- amorphous In-Ga-Zn oxide (In:Ga:Zn = 1:3:6), O atom (bonded to 4 Zn; 3.46 Å from the defect) at interstitial H (charge -1; as a hydroxyl; nearest metals Zn at 2.6 Å, Zn at 2.6 Å, Zn at 2.6 Å, Ga at 2.7 Å and Zn at 2.7 Å): r²SCAN (remark: such values missed their lab check; a learned potential made the glass; metals trap two of the electrons, and in HSE06 such forms are almost never as stable as charge +1; includes a lasting rearrangement of the glass; the sign means little, as η is near 1) ¹⁷O quadrupolar coupling constant C_Q -2.20 MHz, asymmetry parameter η of the electric field gradient tensor 0.98
- amorphous ternary oxide containing indium and gallium in a mole ratio of 2 to 1, O atom (bonded to 4 In; 3.66 Å from the defect) at an O vacancy holding one H (charge +1; as H on metal; the missing O was bonded to 3 In and 1 Ga; nearest metals In at 2.2 Å, In at 2.2 Å, In at 2.2 Å, Ga at 2.3 Å and Ga at 4.0 Å): HSE06 on r2SCAN geometries (remark: such values missed their lab check; a learned potential made the glass) ¹⁷O quadrupolar coupling constant C_Q -2.15 MHz
- amorphous ternary oxide containing gallium and zinc in a mole ratio of 1 to 2, O atom (bonded to 1 Ga and 3 Zn; 3.25 Å from the defect) at interstitial H (charge +1; as a hydroxyl; nearest metals Zn at 2.2 Å, Ga at 2.5 Å, Zn at 2.5 Å, Zn at 2.9 Å and Ga at 3.0 Å): LAK on r2SCAN geometries (remark: such values missed their lab check; a learned potential made the glass) ¹⁷O quadrupolar coupling constant C_Q -1.81 MHz
- amorphous indium gallium zinc oxide with an atomic ratio of In:Ga:Zn = 1:3:2, O atom (neighbours Ga at 1.78 Å (which has 4 O), Ga at 1.83 Å (4 O), Zn at 2.05 Å (4 O); 2.4 Å from the defect) at interstitial H (charge -1; as H on metal; nearest metals Zn at 1.7 Å, Zn at 1.7 Å, Ga at 2.6 Å, Ga at 3.0 Å and Zn at 3.6 Å): HSE06 on r2SCAN geometries (remark: such values missed their lab check; a learned potential made the glass; usually not the lowest form at this charge) ¹⁷O quadrupolar coupling constant C_Q 4.96 MHz, asymmetry parameter η of the electric field gradient tensor 0.84
- amorphous In-Ga-Zn oxide (In:Ga:Zn = 4:1:1), O atom (bonded to 2 In, 1 Ga and 1 Zn; 3.70 Å from the defect) at an O vacancy holding one H (charge +1; as H on metal; the missing O was bonded to 2 In, 1 Ga and 1 Zn; nearest metals Ga at 1.6 Å, Zn at 2.1 Å, In at 2.4 Å, In at 2.5 Å and Ga at 3.2 Å): r²SCAN (remark: such values missed their lab check; a learned potential made the glass) ¹⁷O quadrupolar coupling constant C_Q -1.61 MHz, asymmetry parameter η of the electric field gradient tensor 0.10
- amorphous ternary oxide containing indium and gallium in a mole ratio of 3 to 1, O atom (bonded to 3 In and 1 Ga at 1.87 to 2.36 Å), defect-free, quenched sample 8: r2SCAN with semicore states (remark: such values missed their lab check; a learned potential made the glass; the sign means little, as η is near 1) ¹⁷O quadrupolar coupling constant C_Q 1.91 MHz
- amorphous In-Zn oxide (In:Zn = 5:1), O atom (bonded to 3 In and 1 Zn; 2.69 Å from the defect) at interstitial H (charge -1; as a hydroxyl; nearest metals In at 2.6 Å, In at 3.0 Å, In at 3.0 Å, In at 3.3 Å and In at 3.3 Å): HSE06 on r2SCAN geometries (remark: such values missed their lab check; a learned potential made the glass; the structure isn't a minimum in HSE06; it may ionize in a larger cell; metals trap two of the electrons, and in HSE06 such forms are almost never as stable as charge +1; includes a lasting rearrangement of the glass) ¹⁷O quadrupolar coupling constant C_Q -2.00 MHz
- amorphous In-Ga-Zn oxide (In:Ga:Zn = 1:4:1), O atom (bonded to 1 In and 2 Ga at 1.82 to 2.22 Å), defect-free, quenched sample 4: LAK on r2SCAN geometries (remark: such values missed their lab check; a learned potential made the glass) ¹⁷O quadrupolar coupling constant C_Q 3.97 MHz
- amorphous Ga2O3, O atom (bonded to 3 Ga at 1.86 to 1.94 Å), defect-free, quenched sample 5: r2SCAN with semicore states (remark: such values missed their lab check; a learned potential made the glass) ¹⁷O quadrupolar coupling constant C_Q 5.45 MHz
- amorphous indium gallium zinc oxide with an atomic ratio of In:Ga:Zn = 2:1:3, O atom (bonded to 1 In and 3 Zn; 3.66 Å from the defect) at interstitial H (charge -1; as a hydroxyl; nearest metals Zn at 2.5 Å, Ga at 2.7 Å, Zn at 2.7 Å, In at 2.9 Å and In at 2.9 Å): r²SCAN (remark: such values missed their lab check; a learned potential made the glass; it may ionize in a larger cell; metals trap two of the electrons, and in HSE06 such forms are almost never as stable as charge +1; includes a lasting rearrangement of the glass) ¹⁷O quadrupolar coupling constant C_Q -2.85 MHz, asymmetry parameter η of the electric field gradient tensor 0.69
- low-density amorphous InGaZnO4 (5.24 g/cm³), O atom (bonded to 2 Ga and 1 Zn; 2.99 Å from the defect) at an O vacancy holding two H (charge 0; as two H on metals; the missing O was bonded to 1 In, 1 Ga and 1 Zn; nearest metals Ga at 1.7 Å, Zn at 2.0 Å, In at 2.6 Å, Zn at 3.0 Å and In at 3.6 Å): HSE06 on r2SCAN geometries (remark: such values missed their lab check; a learned potential made the glass; includes a lasting rearrangement of the glass) ¹⁷O quadrupolar coupling constant C_Q 5.25 MHz
- amorphous In-Ga-Zn oxide (In:Ga:Zn = 5:1:6), O atom (bonded to 2 In and 2 Zn; 2.96 Å from the defect) at an O vacancy holding two H (charge +2; as one H on metal and a hydroxyl; the missing O was bonded to 1 In and 2 Zn; nearest metals Zn at 1.9 Å, Zn at 2.0 Å, In at 2.2 Å, Zn at 2.7 Å and Zn at 3.1 Å): HSE06 on r2SCAN geometries (remark: such values missed their lab check; a learned potential made the glass) ¹⁷O quadrupolar coupling constant C_Q 2.83 MHz
- amorphous ternary oxide containing indium and gallium in a mole ratio of 1 to 5, O atom (bonded to 3 Ga; 3.41 Å from the defect) at interstitial H (charge -1; as a hydroxyl; nearest metals Ga at 2.6 Å, In at 2.7 Å, Ga at 2.8 Å, Ga at 3.1 Å and Ga at 3.2 Å): HSE06 on r2SCAN geometries (remark: such values missed their lab check; a learned potential made the glass; metals trap two of the electrons, and in HSE06 such forms are almost never as stable as charge +1; includes a lasting rearrangement of the glass) ¹⁷O quadrupolar coupling constant C_Q 6.29 MHz
- amorphous indium gallium zinc oxide with an atomic ratio of In:Ga:Zn = 4:2:3, O atom (bonded to 3 In and 1 Zn; 3.40 Å from the defect) at an O vacancy holding one H (charge -1; as H on metal; the missing O was bonded to 2 In and 1 Ga; nearest metals In at 1.8 Å, In at 1.8 Å, Ga at 2.1 Å, In at 3.1 Å and Ga at 3.2 Å): LAK on r2SCAN geometries (remark: such values missed their lab check; a learned potential made the glass; it may ionize in a larger cell; metals trap two of the electrons, and in HSE06 such forms are almost never as stable as charge +1) ¹⁷O quadrupolar coupling constant C_Q 2.42 MHz
- amorphous ternary oxide containing indium and zinc in a mole ratio of 1 to 2, O atom (bonded to 3 In and 1 Zn; 3.06 Å from the defect) at two interstitial H from a split H2 (charge 0; as one H on metal and a hydroxyl; the metals nearest to either H are Zn at 1.6 Å, Zn at 2.4 Å, Zn at 2.4 Å, Zn at 2.5 Å and In at 2.6 Å): r²SCAN (remark: such values missed their lab check; a learned potential made the glass) ¹⁷O quadrupolar coupling constant C_Q 2.59 MHz, asymmetry parameter η of the electric field gradient tensor 0.76
- amorphous indium gallium zinc oxide with an atomic ratio of In:Ga:Zn = 1:2:1, O atom (bonded to 2 In and 1 Ga; 3.72 Å from the defect) at interstitial H (charge -1; as a hydroxyl; nearest metals Ga at 2.2 Å, Zn at 2.4 Å, Zn at 2.5 Å, Ga at 2.5 Å and Zn at 2.6 Å): r²SCAN (remark: such values missed their lab check; a learned potential made the glass; metals trap two of the electrons, and in HSE06 such forms are almost never as stable as charge +1; includes a lasting rearrangement of the glass) ¹⁷O quadrupolar coupling constant C_Q 5.08 MHz, asymmetry parameter η of the electric field gradient tensor 0.28
- amorphous indium gallium zinc oxide with an atomic ratio of In:Ga:Zn = 3:1:1, O atom (bonded to 3 In and 1 Ga at 2.00 to 2.31 Å), defect-free, quenched sample 7: LAK on r2SCAN geometries (remark: such values missed their lab check; a learned potential made the glass) ¹⁷O quadrupolar coupling constant C_Q -1.89 MHz
- amorphous ternary oxide containing indium and zinc in a mole ratio of 1 to 5, O atom (bonded to 1 In and 3 Zn; 3.67 Å from the defect) at interstitial H (charge +1; as a hydroxyl; nearest metals Zn at 2.2 Å, Zn at 2.3 Å, Zn at 2.5 Å, Zn at 2.8 Å and Zn at 2.9 Å): HSE06 on r2SCAN geometries (remark: such values missed their lab check; a learned potential made the glass) ¹⁷O quadrupolar coupling constant C_Q 2.07 MHz
- amorphous In-Ga-Zn oxide (In:Ga:Zn = 2:3:1), O atom (bonded to 1 In, 2 Ga and 1 Zn; 3.31 Å from the defect) at an O vacancy (charge +2; the missing O was bonded to 1 In, 1 Ga and 1 Zn; nearest metals Zn at 1.7 Å, Ga at 1.9 Å, In at 2.3 Å, Ga at 3.5 Å and Ga at 3.8 Å): LAK on r2SCAN geometries (remark: such values missed their lab check; a learned potential made the glass) ¹⁷O quadrupolar coupling constant C_Q 2.29 MHz
- amorphous ternary oxide containing indium and gallium in a mole ratio of 1 to 2, O atom (bonded to 1 In and 2 Ga; 3.40 Å from the defect) at an O vacancy holding two H (charge +2; as one H on metal and a hydroxyl; the missing O was bonded to 3 Ga; nearest metals Ga at 1.8 Å, Ga at 2.3 Å, Ga at 2.7 Å, Ga at 3.0 Å and Ga at 3.0 Å): HSE06 on r2SCAN geometries (remark: such values missed their lab check; a learned potential made the glass) ¹⁷O quadrupolar coupling constant C_Q 5.75 MHz
- amorphous indium gallium zinc oxide with an atomic ratio of In:Ga:Zn = 1:1:4, O atom (bonded to 1 In and 3 Zn; 3.80 Å from the defect) at an O vacancy (charge 0; the missing O was bonded to 2 In and 2 Zn; nearest metals In at 1.5 Å, Zn at 1.8 Å, Zn at 2.2 Å, Ga at 3.0 Å and In at 3.1 Å): HSE06 on r2SCAN geometries (remark: such values missed their lab check; a learned potential made the glass) ¹⁷O quadrupolar coupling constant C_Q 2.66 MHz
- amorphous indium gallium zinc oxide with an atomic ratio of In:Ga:Zn = 2:1:2, O atom (bonded to 4 In at 2.10 to 2.29 Å), defect-free, quenched sample 5: LAK on r2SCAN geometries (remark: such values missed their lab check; a learned potential made the glass) ¹⁷O quadrupolar coupling constant C_Q -2.58 MHz
- amorphous ternary oxide containing indium and gallium in a mole ratio of 1 to 1, O atom (bonded to 2 In and 1 Ga; 3.64 Å from the defect) at interstitial H (charge +1; as a hydroxyl; nearest metals Ga at 2.5 Å, In at 2.6 Å, In at 2.9 Å, Ga at 3.1 Å and Ga at 3.2 Å): r²SCAN (remark: such values missed their lab check; a learned potential made the glass) ¹⁷O quadrupolar coupling constant C_Q 3.42 MHz, asymmetry parameter η of the electric field gradient tensor 0.36
- amorphous ternary oxide containing gallium and zinc in a mole ratio of 1 to 1, O atom (bonded to 1 Ga and 2 Zn; 3.34 Å from the defect) at interstitial H (charge -1; as H on metal; nearest metals Ga at 1.5 Å, Zn at 2.8 Å, Zn at 2.9 Å, Ga at 3.1 Å and Ga at 3.2 Å): r²SCAN (remark: such values missed their lab check; a learned potential made the glass; usually not the lowest form at this charge; the sign means little, as η is near 1) ¹⁷O quadrupolar coupling constant C_Q -3.95 MHz, asymmetry parameter η of the electric field gradient tensor 1